Computed values

## Rb2IrO2F4 (space group C2/m), (110) slab, 15.5-Å-thick slab
r²SCAN results
ionization potential: 4.38 eV

## LaTlSeTe (space group R3m), (11-20) slab, 6.7-Å-thick slab
HSE results
calculated band gap: 1.63 eV

## K2NiF4-type Sr2VO4, Al(V) center, site fraction 1/5
r²SCAN results
spin polarisation near the Fermi level: 93.57 %
net spin moment of the cell: 3 μB
largest spin moment on one atom: 0.648 μB

## ScZrN2 (space group P4/mmm), (110) surface, 9.0 Å film
HSE results
remark: doubtful: it includes the strain energy of another functional's geometry
surface energy: 1.46 J/m²

## CoCu7Al2 (space group Pm)
vdW-DF results
net magnetic moment: 0.08 μB per atom

## Fe2Sc4SiGe3 (space group Cm)
HISS results
density of states within about 0.4 eV of the Fermi level: 0.362 states/eV per atom
spin polarisation near the Fermi level: 29.12 %
largest spin moment on one atom: 2.743 μB

## TiVN2 (space group P4/mmm)
r²SCAN results
density of states within about 0.4 eV of the Fermi level: 0.659 states/eV per atom
shear modulus (Hill average): 182.9 GPa
Young's modulus (Hill average): 459.4 GPa
Poisson's ratio (Hill average): 0.256
longitudinal speed of sound in a polycrystal: 9.812 km/s
transverse speed of sound in a polycrystal: 5.620 km/s

## Cr4GeC2As (space group P-6m2)
HSE results
remark: doubtful: it includes the strain energy of another functional's geometry
formation energy: 0.19 eV per atom

## Hf3PdNiAuAl3 (space group P3)
r²SCAN results
lattice constant a: 6.690 Å
lattice constant c: 3.947 Å

## Ti2Co3Al3 (space group P4mm), neutral Al vacancy (12-fold site), 32-atom cell
r²SCAN results
density of states within about 0.4 eV of the Fermi level: 0.633 states/eV per atom

## TaMo8 (space group I4/mmm), (100) surface, 9.4 Å film
GGA-PBEsol results
remark: doubtful
density of states within about 0.2 eV of the Fermi level: 1.008 states/eV per atom

## Al3NP2 (space group Imm2), O(N) center, site fraction 1/9
r²SCAN results
lattice constant a: 3.647 Å
lattice constant b: 10.92 Å
lattice constant c: 5.012 Å
change in volume per atom: 0.688 %

## LiTlSe2 (space group I-42d)
sX-LDA results
calculated smallest direct gap: 1.380 eV

## FePt3 (space group I4/mmm)
GGA-PBEsol results
density of states within about 0.4 eV of the Fermi level: 1.075 states/eV per atom
spin polarisation near the Fermi level: -15.00 %
largest spin moment on one atom: 3.078 μB
experimental value: FePt3 (Cu3Au type, Pm-3m): ordered moment = 3.3 μB (for Fe, atomically ordered, neutron diffraction)

## RhPt2CuAl8 (space group P422), Pd(Pt) center (next to 8 Al and 2 Cu), site fraction 1/4
BEEF-vdW results
remark: doubtful: it includes the strain energy of another functional's geometry
substitution energy: 0.56 eV

## CrIn2Se2S2 (space group Imma)
PET-OMat-S (machine-learned potential) results
bulk modulus: 52 GPa

## Ga4NPAs2 (space group Amm2), Sb(As) center, site fraction 1/8
HSE results
substitution energy: 1.08 eV

## rocksalt tin monoselenide (space group Fm-3m), Li(i)× center, calculated in a cell of 32 atoms
r²SCAN results
largest shift of a host atom: 0.328 Å

## La2Pt3Zn2 (space group P21/m)
BEEF-vdW results
density of states within about 0.4 eV of the Fermi level: 0.520 states/eV per atom

## PdNi2Zn3 (space group P4/mmm), (110) slab, 3.9-Å-thick slab
r²SCAN results
mean distance to the nearest neighbour: 2.444 Å
distance between the film's outermost nuclei: 2.376 Å
shortest distance between two atoms: 2.410 Å

## Ba3Sc2ZrO9 (space group P-3m1), Lu substituting for Sc, 1 in 4
AM05 results
remark: doubtful: it includes the strain energy of another functional's geometry
substitution energy: 0.39 eV

## VSb3Se8 (space group R-3m), ultrathin sheet, 2L
PBEsol+DMFT results
largest lasting moment of a d shell in the paramagnet: 1.694 μB
largest instantaneous moment of a d shell: 2.338 μB

## TaNbMoP3 (space group Cm), (010) slab, 4.9-Å-thick slab
HSE results
remark: doubtful: it includes the strain energy of another functional's geometry
surface energy: 2.37 J/m²

## NbCoP (space group Pnma), (100) slab, 12.1-Å-thick slab
GGA-PBEsol results
work function: 4.79 eV